| formula | symmetry | method | compression modulus [GPa] |
|---|---|---|---|
| Ti3Mn2 | I4/mmm, tetragonal | r2SCAN | 114 |